DFT results

- NbCoPtSi2 in I-4m2: PET-OMat-S (machine-learned potential) (remark: without LO-TO splitting) highest zone-center phonon frequency 546 cm-1
- monoclinic PtCu3 in C2/m, using the PtAu3 cell parameters: HSE06 calculated band gap 0.0 eV; vs experiment: unstrained PtCu3 (disordered fcc (A1), Fm-3m): band gap 0 eV (metallic, no gap)
- CdZnS2 in P3m1, +2% biaxial strain in the (0001) plane: Stillinger-Weber (force field) energy relative to the unstrained cell 8.412 meV/atom, mean in-plane stress, positive in tension 2.970 GPa
- monoclinic ZrSnSe4 in C2/m: LDA density of states within about 0.2 eV of the Fermi level 0.280 states/eV per atom
- K2Li2PtO4 in C2/m, +1% uniaxial strain along [001], other dimensions held: DSH calculated band gap 4.8 eV
- rhombohedral RbGaC2O6 in R-3: SevenNet-0 (machine-learned potential) lowest optical phonon at the zone centre (negative if imaginary) 66.86 cm⁻¹
- TiMo2 in Cmme: HSE06 calculated band gap 0.0 eV
- tetragonal YSi2TaO8 in I-4m2: DD-r2SCANH calculated band gap 6.2 eV
- tetragonal PbCdSe2 in P4/nmm: HSEsol mean electron effective mass 0.26 m_e
- orthorhombic Mg3SeO2 in Cmc21: mBJ calculated band gap 4.3 eV
- tetragonal IrRhPt4Al6 in I4/mmm: r2SCAN formation energy -1.0 eV/atom
- cubic ordered W0.375Mo0.625 in Im-3m: r2SCAN density 13.54 g/cm³, mean distance to the nearest neighbour 2.738 Å, lattice constant a 6.324 Å, mean distance from the W site to its 8 nearest neighbours 2.738 Å
- tetragonal Hf3Ni2Ga in P4/mmm: r2SCAN density 12.08 g/cm³, mean distance to the nearest neighbour 2.750 Å, lattice constant a 3.073 Å, lattice constant c 10.52 Å, mean distance from the Hf site to its first shell of neighbours 2.929 Å
- Rb2Mg2PSb in P4mm: TPSS mean electron effective mass 0.19 m_e
- BeZnSi2Sb4 in I-4: PBEsol (remark: doubtful) mean electronic relative permittivity 15.35, long-wavelength refractive index (mean over directions) 3.918
- Rb2CaCl4 in I4/mmm: r2SCAN calculated smallest direct gap 5.699 eV
- Y2Pt2In in Immm: mBEEF formation energy -1.2 eV/atom
- trigonal Hg3Mg5S5Se3 in P3m1: HSE06 calculated smallest direct gap 1.152 eV
- tetragonal ScPd2Ag in P4/mmm: HSE06 density of states within about 0.2 eV of the Fermi level 0.216 states/eV per atom, mean Fermi velocity 3.871 10⁵ m/s
- hexagonal HfNiGe in P63mc: LDA formation energy -0.8 eV/atom
- NaInH4 in Cmcm: PBEsol calculated band gap 3.9 eV
- hexagonal AgPdGa in P-6m2: PET-OMat-S (machine-learned potential) shear modulus (Hill average) 34.65 GPa, Young's modulus (Hill average) 94.04 GPa, elastic constant C11 181.6 GPa, elastic constant C12 113.9 GPa, elastic constant C13 79.50 GPa, elastic constant C33 119.9 GPa
- rhombohedral tantalum(IV) selenide (TaSe2) in R-3m, (0001) plane strained biaxially by +3%, remaining dimensions unchanged: revTPSS density of states within about 0.2 eV of the Fermi level 0.635 states/eV per atom, mean Fermi velocity 4.364 10⁵ m/s
- rhombohedral CaZn3O4 in R-3m: PBEsol lowest optical phonon at the zone centre (negative if imaginary) 87.87 cm⁻¹, mean electronic relative permittivity 5.001, long-wavelength refractive index (mean over directions) 2.236